DFT results

bare α-Al2O3(0001), ordered monolayer of the phosphonic acid C4H11O3P (R-PO(OH)2 → RPO3H* + H*, R = butyl, H* on a surface anion) by BEEF-vdW on rev-vdW-DF2 geometries (remark: this kind of calculation missed its lab check; at one density or more, protons moved, so the layer isn't quite the equation's product; at one density or more, includes a rearrangement of the surface) -> grafting density giving the lowest per-molecule energy (of 2.56, 3.41 and 5.11) 2.56 molecules/nm²
InGaZnO4 in P2/m, Pt on Ga's site, Ga and Zn ordered in rows, charge +2, spin 1/2, about C1 symmetry, nucleus: Pt with 5 O at 1.85 to 2.03 Å, part of the defect and with the most spin by DD-PBE0 on HSE06 geometries (remark: transition-metal guests' couplings missed their lab check; much of the isotropic part may be the PAW potential's error; the orbital term is left out, and may be large) -> average of the three principal values of the ¹⁹⁵Pt hyperfine tensor -984 MHz
amorphous TiO2 with 4.1 OH per nm², reaction O-H* + MoOF4 → O-MoOF3* + HF, 1.46 nm² cell by r2SCAN+rVV10 (remark: one patch of a glass that a learned potential made) -> H–F separation at the saddle point for the bond that forms 1.31 Å, Mo–O separation at the saddle point for the bond that forms 1.90 Å, dTS(O–H) of the bond cleaved in the reaction 1.09 Å, dTS(Mo–F) of the bond cleaved in the reaction 2.97 Å, lower bound on the saddle-point imaginary frequency 87 cm-1, zero-point correction to the TS energy referenced to the separated reactants -0.01 eV
amorphous SiO2 with 4.1 OH per nm², MoCl5 adsorbed on a full inhibitor layer of trimethoxy(phenyl)silane (bound by SiPh(OMe)3 + H* → SiC8H11O2* + CH4O; 2.1 per nm²), less one molecule per cell,, 1.45 nm² cell by transition-state theory on HSE06-D3(BJ)//r2SCAN+rVV10 (remark: not checked against measurements; one patch of a glass that a learned potential made; the reference layer relaxed to a lower form; the slab has a lower form; with estimated vibrations) -> Arrhenius E_des for intact molecular desorption at 400 °C 1.32 eV, lg(k_des/s⁻¹), molecular desorption, T = 250 °C 4.8, lg(k_des/s⁻¹), molecular desorption, T = 400 °C 7.7, lg(k_des/s⁻¹), molecular desorption, T = 550 °C 9.5
pristine p(2×2)-reconstructed Si(100) with buckled dimers, C atom (bonded to 3 H and C; one of 2 alike) of intact adsorbed acetone, coverage 0.85 per nm² by PBEsol ΔSCF on r2SCAN+rVV10 geometries (remark: not checked against measurements) -> core-level C 1s binding-energy shift (relative to C bonded to 3 H and C in gaseous acetone) -1.70 eV
bare Mo(110), bis(cyclopentadienyl)dihydridomolybdenum adsorbed on a full inhibitor layer of aniline (bound by aniline → C6H6N* + ½ H2; 2.6 per nm²), less one molecule per cell,, 1.54 nm² cell, gas at 10 Pa by transition-state theory on rev-vdW-DF2//r2SCAN+rVV10 (remark: not checked against measurements; with estimated vibrations) -> log10 of the equilibrium fractional coverage by the intact molecule at 250 °C, ignoring reactions 0.0
O⁺ fragment ion production via e⁻ + ZrO(OH) → Zr(OH) + O⁺ + 2e⁻ in the gas phase by B2GP-PLYP-D3(BJ)//ωB97X-D3(BJ) (remark: not checked against measurements; spin-contaminated) -> thermochemical threshold at 0 K 21.49 eV
B + Re system (two neutral atoms in free space), lowest electronic state found, classical scattering by the repulsive part of the potential, by centre-of-mass energy by scalar-relativistic r2SCAN (remark: not checked against measurements) -> diffusion cross-section Q⁽¹⁾ at E = 100 eV 2.51 Å², diffusion cross-section Q⁽¹⁾ at E = 300 eV 1.48 Å², diffusion cross-section Q⁽¹⁾ at E = 1000 eV 0.715 Å², diffusion cross-section Q⁽¹⁾ at E = 3000 eV 0.327 Å²
Mo(110)/amorphous Al2O3/Mo(110) with an excess of 6.2 O atoms nm⁻², O atom (bonded to 2 Al at 1.70 to 1.85 Å and 1 Mg at 1.98 Å; bonded to the added Mg; 3.3 Å into the amorphous Al2O3 from the electrode's outer plane) at Mg on Al's site (2.5 Å into the amorphous Al2O3 from the electrode's outer plane) in a stack by PBEsol ΔSCF on r2SCAN geometries (remark: atoms' shifts narrowly missed their lab check; one small model of the interface; the stack has a lower, rebuilt form; the shift's zero is unsure by a few tenths of an eV) -> O 1s binding energy minus its average over sites 3 to 5.5 Å from the metal in amorphous Al2O3 without the defect -1.33 eV, initial-state component of the O 1s CLS vs. the mean line in defect-free a-Al2O3 at 3–5.5 Å from the metal -1.28 eV, final-state binding-energy shift ΔE_final of O 1s w.r.t. the site average in pristine a-Al2O3 at a distance of 3 to 5.5 Å from the metal -0.05 eV
indium zinc oxide (amorphous, 1 In per 1 Zn), O atom (of a hydroxyl; neighbours Zn at 1.96 Å (which has 5 O), Zn at 2.05 Å (4 O), In at 2.25 Å (5 O); H at 0.976 Å; 0.98 Å from the defect) at interstitial H (charge +1; as a hydroxyl; nearest metals Zn at 2.3 Å, Zn at 2.5 Å, In at 2.7 Å, Zn at 2.7 Å and In at 2.9 Å) by HSE06 on r2SCAN geometries (remark: such values missed their lab check; a learned potential made the glass; includes a lasting rearrangement of the glass) -> C_Q (e²qQ/h) of ¹⁷O -5.58 MHz, asymmetry parameter η of the electric field gradient tensor 0.47
*Ta(CO)2 → *Ta(CO) + *CO on the Al-terminated (110) facet of Al3Ta by rev-vdW-DF2 (remark: this method puts whole depositions too far uphill) -> surface reaction energy ΔE, each adsorbate in its own cell 0.92 eV
N occupying the oxygen site in amorphous 2:3:1 In-Ga-Zn oxide, at an O site originally bonded to Ga at 1.81 Å, Ga at 1.87 Å, In at 2.25 Å by r²SCAN (remark: a learned potential made the glass; not checked against measurements, and a related check on crystals missed; a single hole may be bound too weakly; one site in one model) -> (0/1+) defect level below the bottom of the conduction band 0.90 eV, (1−/0) defect level below the bottom of the conduction band 1.13 eV, (0/1+) defect level above the top of the valence band 0.59 eV, (1−/0) defect level above the top of the valence band 0.36 eV